Calculated properties

hexagonal PrIr₃B₂ in P6/mmm; r²SCAN; mean imaginary part of the interband dielectric function from 800 to 2500 nm: 25
ZrPd<sub>2</sub>Au intermetallic in No. 139; r²SCAN (remark: metallic, and in good metals electrons carry most of the heat); electronic thermal conductivity κ<sub>e</sub> at 300 K estimated using the Wiedemann-Franz law: 72 W/(m K); ratio of bulk modulus to shear modulus: 2.57; longitudinal elastic wave velocity (v<sub>l</sub>): 4.67 km/s; v<sub>t</sub>: 2.37 km/s; Debye velocity: 2.65 km/s; Debye temperature θ<sub>D</sub>: 309 K; minimum lattice thermal conductivity: 0.80 W/(m K)
Ga2Te2BrCl in Cm; r²SCAN+rVV10 shifted to the HSE06 gap; computed absorption onset relative to the band gap: 0.61 eV; direct optical absorption onset E<sub>onset</sub> at 10 μm⁻¹: 3.22 eV; α<sub>direct</sub> at λ = 589 nm: 0.039 per μm; ideal PCE at 0.5 μm absorber thickness (direct transitions only): 9.6 %
Ba<sub>8</sub>Ag<sub>2</sub>Au<sub>3</sub> intermetallic in No. 65; r²SCAN; ε<sub>2</sub>^inter(3 eV): 5.3; ε<sub>2</sub>^inter(5 eV): 4.3